Relaxed structures from a DFT study of one Cd atom on free-standing monolayer 1T-ZrS2 with two S vacancies, one in each face and as close as they can be

They can include metastable forms and reference structures, such as a clean host or a free molecule. Learned potentials proposed many of the starting structures, and made any amorphous part.

A slab (CdS30Zr16), relaxed in r2SCAN+rVV10:
47
Lattice="14.7135 0 0 -7.3568 12.7423 0 0 0 17" pbc="T T F"
S 4.705 2.719 6.75
S 0.877 2.581 6.836
S 11.858 2.673 6.775
S -0.946 5.829 6.8
S 2.783 5.827 6.794
S 10.067 5.815 6.809
S 8.242 8.937 6.775
S -2.784 9.012 6.8
S 0.908 9.021 6.811
S -4.685 12.215 6.836
S -0.921 12.243 6.794
S 8.279 2.654 6.902
S 6.435 5.847 6.902
S 4.587 9.096 6.943
S 2.811 12.17 6.943
Zr 2.937 1.698 8.042
Zr -1.083 1.902 8.224
Zr 0.917 4.812 8.233
Zr -0.949 7.949 8.232
Zr -6.252 10.858 8.224
Zr -2.733 11.134 8.232
Zr 10.067 1.593 8.345
Zr 11.896 4.855 8.277
Zr 2.689 7.888 8.259
Zr 6.411 7.925 8.345
Zr 10.151 7.878 8.277
Zr 0.817 11.13 8.259
Zr 6.479 1.587 8.359
Zr 4.612 4.821 8.359
Zr 8.277 4.781 8.396
Zr 4.324 10.994 8.556
S 12.114 0.526 9.654
S 4.512 0.557 9.671
S 2.737 3.632 9.671
S 0.882 6.877 9.711
S -0.962 10.071 9.711
S 6.51 10.231 9.654
S 8.269 0.51 9.792
S -0.889 3.742 9.778
S 6.426 3.712 9.809
S 10.137 3.715 9.784
S -2.738 6.917 9.765
S 4.574 6.91 9.792
S 8.284 6.925 9.784
S -4.563 10.105 9.778
S 2.619 10.01 9.892
Cd 0.893 0.52 10.25
